Calculated properties

[transition-state theory on r2SCAN+rVV10] AlN(101̄0) clean surface, reaction Hf(NMe2)4 → Hf(NMe2)3* + NMe2* (dissociative adsorption), 0.93 nm² cell (remark: this method missed its lab check on barriers; a barrierless path may exist; a higher saddle may lie on the way; a lower path may exist; crowded by its periodic images; the saddle covers only a later part of the step): log₁₀ of the first-order rate constant for crossing the barrier from the start of the path, in s⁻¹, at 100 °C = 9.3, log₁₀ of the first-order rate constant for crossing the barrier from the start of the path, in s⁻¹, at 200 °C = 10.1, log₁₀ of the first-order rate constant for crossing the barrier from the start of the path, in s⁻¹, at 300 °C = 10.6, log₁₀ of the first-order rate constant for crossing the barrier from the start of the path, in s⁻¹, at 400 °C = 11.0
[LAK on r2SCAN geometries] amorphous indium gallium oxide with an atomic In:Ga ratio of 1:2, In atom (with a share of the trapped electrons; neighbours O at 2.02, 2.08 and 2.51 Å; nearest metal In at 2.72 Å; 2.62 Å from the defect) at an O vacancy holding one H (charge -1; as H on metal; the missing O was bonded to 2 In and 2 Ga; nearest metals Ga at 1.9 Å, Ga at 2.4 Å, In at 2.5 Å, In at 2.6 Å and In at 2.7 Å) (remark: such values missed their lab check, which had only other elements; a learned potential made the glass; metals trap two of the electrons, and in HSE06 such forms are almost never as stable as charge +1): ¹¹⁵In NMR quadrupolar coupling parameter C_Q = 491 MHz, quadrupole asymmetry parameter η = 0.60
[r2SCAN on HSE06 geometries] 4H-SiC, C_Si–V_Si complex, 4H polytype, charge -2, spin 1, on the hexagonal site of Si and the quasi-cubic site of Si, about C1 symmetry: total spin-up minus spin-down population of the C atoms = 1.95 electrons, total spin-up minus spin-down population of the Si atoms = 0.05 electrons
[r2SCAN] bixbyite In₂O₃, Hf_In defect, C2-symmetric In site, charge +1: distance between Hf and its 2 nearest O neighbours = 2.05 Å, force constant k of the Hf–O stretch (2 nearest O atoms) = 7.5 eV/Å², distance from Hf to each of its 3rd to 4th closest O neighbors = 2.08 Å, spring constant for stretching between hafnium and the 3rd to 4th closest oxygen atoms = 6.8 eV/Å², Hf–O distance (5th to 6th nearest O atoms) = 2.17 Å, Hf–O stretching force constant for the 5th to 6th nearest O atoms = 3.3 eV/Å²
[r2SCAN] amorphous indium gallium oxide with an atomic In:Ga ratio of 3:1, O atom (bonded to 3 In and 1 Ga; 3.77 Å from the defect) at interstitial H (charge -1; as a hydroxyl; nearest metals In at 2.6 Å, In at 2.8 Å, In at 2.8 Å, In at 2.9 Å and Ga at 3.0 Å) (remark: such values missed their lab check; a learned potential made the glass; the structure isn't a minimum in HSE06; it may ionize in a larger cell; metals trap two of the electrons, and in HSE06 such forms are almost never as stable as charge +1; includes a lasting rearrangement of the glass): ¹⁷O QCC (C_Q) = -2.81 MHz, quadrupole asymmetry parameter η = 0.64
[DD-PBE0 on HSE06 geometries] HfZrO4 (Pc), F on O's site next to interstitial H, polar orthorhombic phase, Hf and Zr in alternate (001) planes, charge +1, spin 1/2, on the O site with 1 Hf and 2 Zr at a mean 2.11 Å, about C1 symmetry, nucleus: Zr with 7 O at 2.07 to 2.21 Å, 3.34 Å from the atom with the most spin (remark: hardly checked against measurements for such a metal; this charge is never the stable one; the orbital term is left out, and may be large; the isotropic part lacks core polarization): b(⁹¹Zr) (axial hf coupling, A∥ = a + 2b) = -2.81 MHz
[r2SCAN] Al (Fm3̄m, No. 225), Ga on Al's site at the top of the slip by 1/6[11-2] on (111): nearest-neighbor distance of Ga on the site nearest the fault plane = 2.788 Å, shortest interatomic distance to Ga at a site far from the fault = 2.834 Å, defect relaxation volume away from the fault, in the bulk-like region = 0.8 Å^3
[PBEsol] Zr₂Al (I4/mcm, No. 140), r2SCAN structure: areal ballistic conductance for transport normal to the (001) plane = 0.680 ×10¹⁵ S/m², areal ballistic conductance for transport normal to the (100) plane = 0.528 ×10¹⁵ S/m², areal ballistic conductance for transport normal to the (110) plane = 0.530 ×10¹⁵ S/m², areal ballistic conductance for transport normal to the (101) plane = 0.679 ×10¹⁵ S/m², areal ballistic conductance for transport normal to the (111) plane = 0.651 ×10¹⁵ S/m²
[r2SCAN+rVV10] hydrogen-free silicon oxycarbide glass with 9 atomic percent carbon (simulated as Si₄₂C₁₀O₆₄), reaction Si-C + NH3 → Si-NH2 + H-C of one molecule with one Si-C bond, at one 1.89 Å bond picked as typical, with the attacked Si bonded to 3 O and 1 C, and the leaving C to 4 Si at angles of 107°, 114° and 117° to the bond, at the transition state (remark: the glass is a bond-switching model): imaginary frequency (rest of the glass fixed) = 411 cm-1, d(Si–C) between the attacked and leaving atoms = 2.92 Å, r(Si_attacked–N_molecule) = 1.83 Å, separation of the migrating hydrogen from the molecule-derived nitrogen = 1.11 Å, distance between the leaving C and the transferred H = 1.60 Å
[optB88-vdW//rev-vdW-DF2] CH₃CH(CH₃)NH₂ adsorbed on the NiSi (010) facet terminated by nickel and silicon (b axis shortest, c axis longest) (remark: the same calculation in rev-vdW-DF2 missed its lab check): binding energy to the surface (negative if bound) = -1.56 eV, formation energy referenced to gas-phase CH₄, NH₃ and H₂ = 0.52 eV
[r2SCAN] Cu atom inserted into amorphous CaMgSi₂O₆, charge +2, mean over cells' lowest sites (remark: a learned potential made the glass): electrons lost by Cu according to Bader charge analysis = 1.19 e, total spin moment M_tot = 1 μB
[r2SCAN] amorphous indium gallium zinc oxide with an atomic ratio of In:Ga:Zn = 1:4:1, Ga atom (bonded to 5 O; 3.69 Å from the defect) at interstitial H (charge +1; as a hydroxyl; nearest metals Ga at 2.4 Å, Ga at 2.6 Å, In at 2.6 Å, Ga at 2.8 Å and Ga at 2.9 Å) (remark: not checked against measurements; a learned potential made the glass; includes a lasting rearrangement of the glass; without the cell's charged background, about 0.2 eV higher per unit of positive charge; with the core hole its sign may differ): initial-state Ga 1s binding energy relative to the average for gallium in the defect-free film = 0.01 eV, initial-state Ga 1s core-level shift (CLS) from the same atom's binding energy in the pristine structure = 0.06 eV